Simulation summary

| crystal | symmetry | system | theory | remark | lowest zone-center optical phonon frequency (negative if imaginary) [cm^-1] |
|---|---|---|---|---|---|
| ZrTe2S6 | C2/m, no. 12 | (001) in-plane biaxial strain of -3% | r2SCAN+D3(BJ) | - | -25.74 |
| WC-type MoN | P-6m2, no. 187 | +2.25% shear, axes [1-100] and [11-20] | PBEsol | - | 504.3 |
| AuPt2Zn | I-4m2, no. 119 | - | r2SCAN | doubtful: differences from other cells or methods may come from unequal k-meshes, smearings or other settings | 86.52 |
| BaZnGe | P63/mmc | - | LDA | - | 68.20 |
| PF3 | Ama2, no. 40 | under an applied pressure of 0.5 GPa | HSE06+D3(BJ) | - | 40.39 |
| TiBiS2 | P-6m2 | +5.4% shear strain between [11-20] and [0001] | r2SCAN | - | 43.37 |
| Al2Ir | C2/m | - | PET-OMat-S (machine-learned potential) | - | 63.21 |
| GeSi10C | P3m1, no. 156 | - | PBEsol | - | 64.19 |
| LaAlSeS | Pm, no. 6 | - | HISS | - | 125.5 |
| Ir5Pt | Cmmm, no. 65 | (001) in-plane biaxial strain of +1% | PET-MAD-S 1.6 (machine-learned potential) | - | 87.64 |
| InGa6As5Sb2 | Imm2, no. 44 | under an applied pressure of 1.5 GPa | PBEsol | - | 28.79 |
| TiSn2Se6 | P-31m, no. 162 | with the lattice vectors of TiSn2S6 | rVV10 | - | -48.60 |